First-principles data

[AMSET without the carriers' screening of phonons (r2SCAN's bands fitted to HSE06's, with spin-orbit coupling)] tetragonal silver copper vanadium selenide (AgCu2VSe4) [P-42m], temperature: 600, bands: hse06, carriers: holes, doping: 19: Seebeck coefficient calculated with AMSET at 600 K and a hole concentration of 10¹⁹ cm⁻³ = 462 μV K⁻¹, maximum p-type power factor at 600 K from AMSET = 28.6 μW/(cm K²), p-type PF_max (AMSET, best axis, 600 K) = 35.4 μW/(cm K²), thermoelectric power factor (PF) anisotropy ratio, best/worst axis, with hole doping optimized for the best axis (AMSET, T = 600 K) = 1.4, p-type zT_max at 600 K for an assumed κ_lat = 0.98
[r2SCAN+rVV10] orthorhombic SbScTe3 [Pnma]: total magnetic moment per atom = 0.00 μ_B/atom
[r2SCAN+rVV10] trigonal strontium tantalum oxide (Sr5Ta4O15) [P-3m1]: total magnetic moment per atom = 0.00 μ_B/atom
[HSE] trigonal zirconium tungsten sulfide (Zr3WS8) [P312], carriers: holes: HSE06 hole effective mass along the lightest direction = 0.37 m₀, assured hole DOS mass m_dh calculated with the HSE06 hybrid functional = 0.59 m₀, valence band complexity factor N_v*K* from HSE06 = 1.3, assured N_v*K* for holes (HSE06) = 1.1, minimum vertical separation between the two highest valence bands near the VBM (HSE06) = 0.67 eV
[HSE] orthorhombic As4Ge3 [Pnma]: E_form = -0.05 eV/atom
[an independent-particle absorption spectrum (r2SCAN+rVV10, shifted to HSE06's gap)] Rb2Te2 [Pbam]: calculated absorption onset offset E_onset − E_g = 0.59 eV, Δn(589 nm) = 1.577, 589 nm refractive index = 3.03
[r²SCAN] hexagonal intermetallic FeZn3 [P63/mmc], (10-10) slab: work function = 4.46 eV
[r²SCAN] trigonal Be10N2O7 [P3m1], temperature: 300, grain: 20: κ_ph ∥ c (300 K, BTE, r2SCAN) = 71.44 W/mK
[GGA-PBEsol] cubic niobium indium antimonide (Nb6InSb) [Pm-3]: volume per atom = 18.1 Å^3/atom
[r2SCAN+DMFT at 600 K with no U on the anions, paramagnetic, from the conductivity under 0.5 eV] Nb3V3O8 [Cm] (remark: as a metal, which may be false): DMFT plasma frequency from the optical conductivity below 0.5 eV = 1.42 eV
[r2SCAN with the gap of HSE06, with independent particles] rhombohedral strontium aluminum tantalum oxide (Sr2AlTa3O11) [R-3c]: largest principal refractive index in the long-wavelength limit = 2.12, E_0 (Wemple-DiDomenico model) = 8.9 eV
[r²SCAN] ScZr2N3 [P-3m1]: shear modulus = 169 GPa, modulus of elasticity in tension = 412 GPa